First-principles data

At the r²SCAN level, Cd3Hg3SeTe5 (space group P3m1, No. 156) shows a formation energy from the elements of -0.38 eV atom⁻¹.